Calculated properties

## cubic SrLaAuSn (F-43m), recoil-free γ-ray resonance absorption by tin-119
r2SCAN results
Sn Mössbauer shift δ (w.r.t. CaSnO3 or SnO2): 1.99 mm/s
quadrupole splitting ΔEQ of Sn: 0.00 mm/s

## orthorhombic La7Ru2Ga2 (Imm2), recoil-free γ-ray resonance absorption by ruthenium-99
r2SCAN results
average isomer shift relative to Ru metal: 0.22 mm/s

## Tl3LaNd2Te6 (C2/m)
r²SCAN+rVV10 results
cell volume per atom: 36.4 Å³ per atom

## orthorhombic CaLaPtAu (Amm2)
r2SCAN results
unsigned quadrupole coupling constant (QCC) of La: 13.0 MHz
highest-frequency La NQR line: 2.49 MHz

## monoclinic Hf2TiNiPd3As4 (Pm)
r2SCAN results
density of states at the Fermi energy: 0.14 per eV per atom

## monoclinic Cs2SnH4F10 (P21/c)
r2SCAN results
average volume of cesium atoms by Bader partitioning: 35.2 Å^3
average volume of tin atoms by Bader partitioning: 9.3 Å^3
average volume of hydrogen atoms by Bader partitioning: 1.0 Å^3
average volume of fluorine atoms by Bader partitioning: 17.2 Å^3

## monoclinic Nd2WO6 (C2/c)
r2SCAN results
me*: 3.70 m_e

## CsCu(SO4)2 (C2/m)
r2SCAN results
calculated bandgap: 0.76 eV